First-principles data

We ran PBEsol on a neutral oxygen-site vacancy in UV₂O₆ (P-31m) (27 atoms per supercell) and found that its total magnetization of the cell is 14 μ_B and its max. atomic spin moment m_s is 1.292 μ_B.
When SnSi₃O₈ (P3m1) is calculated with HSE06, the calculated band gap E_g is 5.22 eV.
We ran MACE-MPA-0 (machine-learned potential) on the (110) surface of FePt4Zn (P4/mmm) (7.7 Å film) and found that its surface formation energy is 1.88 J/m^2.
We ran PBEsol on Rb₂AlGaSe₃S (P1) and found that its hole effective mass m_h* harmonically averaged over directions is 1.216 mₑ, its arithmetic mean of the Voigt and Reuss shear moduli is 7.60 GPa, its Hill Young's modulus E_H is 19.58 GPa, its largest normal-mode wavenumber at the simulation cell's Brillouin-zone center is 435.3 cm^-1, its excess enthalpy over a mechanical mixture of P1 Rb₂Al₂Se₃S and P1 Rb₂Ga₂Se₃S is 1.839 meV/atom and its Voigt-Reuss-Hill Poisson ratio ν_VRH is 0.288.